Simulation summary

Sn2SiGe7C10 (C2) by PBE => lattice constant a 4.679 Å, lattice constant b 23.52 Å, lattice constant c 4.679 Å, density 5.766 g/cm³, mean distance to the nearest neighbour 2.001 Å, β of the conventional cell 90.00 °
WMo3Te8 (Imm2), -0.5% biaxial strain in the (010) plane by LDA (remark: doubtful) => mean electron effective mass 0.46 m_e
C2WZr (P-6m2, no. 187), (0001) in-plane biaxial strain of +1% by PBE => density of states within about 0.2 eV of the Fermi level 0.653 states/eV per atom, mean Fermi velocity 2.960 10⁵ m/s, energy relative to the unstrained cell 4.291 meV/atom, mean in-plane stress, positive in tension 5.774 GPa
GeRu4Si (P-6m2, no. 187), at a pressure of 4 GPa by PBEsol (remark: doubtful) => net magnetic moment 0.11 μB/atom